Task: estimate the HSE06 with spin-orbit coupling where it matters, over all directions result for scheelite SrWO4 (I41/a).
Answer: electron effective mass 3.26 mₑ

Q: What does r²SCAN+rVV10 give for Ba3Sn2O7 (I4/mmm)?
A: The electron effective mass is 0.39 mₑ.